DFT results

r²SCAN gives Ga₆Rh [#15] a Rh 4d projected DOS at the Fermi level (states/eV per Rh atom) of 0.41, a Ga 4s projected DOS at the Fermi level (states/eV per Ga atom) of 0.084 and a Ga 4p projected DOS at the Fermi level (states/eV per Ga atom) of 0.20. r²SCAN predicts that Sn₄AgPd₃Sr₂ [#115] has a Sr 4d projected DOS at the Fermi level (states/eV per Sr atom) of 0.45, a Pd 4d projected DOS at the Fermi level (states/eV per Pd atom) of 0.24, an Ag 4d projected DOS at the Fermi level (states/eV per Ag atom) of 0.083, a Sn 5s projected DOS at the Fermi level (states/eV per Sn atom) of 0.053 and a Sn 5p projected DOS at the Fermi level (states/eV per Sn atom) of 0.55. r²SCAN gives PtMn₃ [#59] a Mn 3d projected DOS at the Fermi level (states/eV per Mn atom) of 0.24 and a Pt 5d projected DOS at the Fermi level (states/eV per Pt atom) of 0.083. r²SCAN predicts that Ni8PdP2 [P-1] has a Ni 3d projected DOS at the Fermi level (states/eV per Ni atom) of 0.89, a Pd 4d projected DOS at the Fermi level (states/eV per Pd atom) of 0.86 and a P 3p projected DOS at the Fermi level (states/eV per P atom) of 0.28. r²SCAN gives Pd₇Se₄ [#18] a Pd 4d projected DOS at the Fermi level (states/eV per Pd atom) of 0.39 and a Se 4p projected DOS at the Fermi level (states/eV per Se atom) of 0.39. r²SCAN gives LiPaPt6 [P4/mmm] a Pa 6d projected DOS at the Fermi level (states/eV per Pa atom) of 0.42, a Pa 5f projected DOS at the Fermi level (states/eV per Pa atom) of 0.29 and a Pt 5d projected DOS at the Fermi level (states/eV per Pt atom) of 0.66. r²SCAN predicts that fluorite-type AmO₂ has an Am 6d projected DOS at the Fermi level (states/eV per Am atom) of 0.048, an Am 5f projected DOS at the Fermi level (states/eV per Am atom) of 1.40 and an O 2p projected DOS at the Fermi level (states/eV per O atom) of 0.29. r²SCAN predicts that AlFeNi₂ [#139] has a Ni 3d projected DOS at the Fermi level (states/eV per Ni atom) of 1.09, a Fe 3d projected DOS at the Fermi level (states/eV per Fe atom) of 1.29 and an Al 3p projected DOS at the Fermi level (states/eV per Al atom) of 0.34. r²SCAN gives Pd₂RhTi [#123] a Ti 3d projected DOS at the Fermi level (states/eV per Ti atom) of 0.41, a Rh 4d projected DOS at the Fermi level (states/eV per Rh atom) of 1.21 and a Pd 4d projected DOS at the Fermi level (states/eV per Pd atom) of 0.72. r²SCAN gives Fe₅V₄Nb [#123] a Nb 4d projected DOS at the Fermi level (states/eV per Nb atom) of 0.77, a V 3d projected DOS at the Fermi level (states/eV per V atom) of 0.75 and a Fe 3d projected DOS at the Fermi level (states/eV per Fe atom) of 0.58. r²SCAN gives CuTiZr₂ [#123] a Zr 4d projected DOS at the Fermi level (states/eV per Zr atom) of 0.77, a Ti 3d projected DOS at the Fermi level (states/eV per Ti atom) of 0.49 and a Cu 3d projected DOS at the Fermi level (states/eV per Cu atom) of 0.066. r²SCAN predicts that Ga₂Ni₂La₃ [#57] has a La 5d projected DOS at the Fermi level (states/eV per La atom) of 0.72, a La 4f projected DOS at the Fermi level (states/eV per La atom) of 0.090, a Ni 3d projected DOS at the Fermi level (states/eV per Ni atom) of 0.41, a Ga 4s projected DOS at the Fermi level (states/eV per Ga atom) of 0.020 and a Ga 4p projected DOS at the Fermi level (states/eV per Ga atom) of 0.47.